Calculated properties

[LDA] AlInSi2O7 in C2 (remark: doubtful): hole effective mass (harmonic mean over directions) = 1.535 m_e
[MACE-MPA-0 (machine-learned potential)] AgLiSe3SiTeZn in P1: lowest zone-centre optic mode frequency (negative when imaginary) = 45.87 cm-1
[LDA] C3N6Sc2 in R-3c: average volume per atom = 13 Å3/atom
[LDA] Al2GaP3 in Imm2: ΔHf = -0.6 eV/atom